Simulation summary

C$_{20}$H$_{17}$ClN$_{2}$O$_{4}$ (P1, No. 1), 3 GPa | r²SCAN+D3(BJ) (remark: doubtful) | hole conductivity effective mass (directional harmonic mean) 2.458 m_e
Hf$_{2}$BiScBa$_{2}$O$_{9}$ (Cmmm, No. 65) | PBEsol (remark: doubtful) | hole conductivity effective mass (directional harmonic mean) 1.578 m_e
ZrSr$_{5}$BaO$_{8}$ (Immm, No. 71) | r2SCAN (remark: doubtful) | hole conductivity effective mass (directional harmonic mean) 1.087 m_e
C$_{18}$H$_{12}$N$_{4}$ (P$\bar{1}$, No. 2), (001)-plane biaxial strain: +3% | r²SCAN+D3(BJ) (remark: doubtful) | hole conductivity effective mass (directional harmonic mean) 0.978 m_e
C5FeO5 (C2/c) | rVV10 (remark: doubtful) | hole conductivity effective mass (directional harmonic mean) 5.873 m_e
NaLiMgZrSe4 (P2/m), -1.5% uniaxial strain along [100], other dimensions held | PBEsol | hole conductivity effective mass (directional harmonic mean) 0.395 m_e | E$_{strained}$ − E$_{unstrained}$ 1.447 meV per atom | axial stress under uniaxial loading (tensile positive) -1.413 GPa
TiLaNO$_{2}$ (I2$_{1}$2$_{1}$2$_{1}$, No. 24) | r2SCAN (remark: doubtful) | hole conductivity effective mass (directional harmonic mean) 0.929 m_e
ScIn$_{2}$BN$_{4}$ (R3m, No. 160) | r2SCAN | hole conductivity effective mass (directional harmonic mean) 0.564 m_e